DFT results

NbVMo2 (Fm-3m) was studied in OFR2, where its theoretical band gap equals 0.0 eV.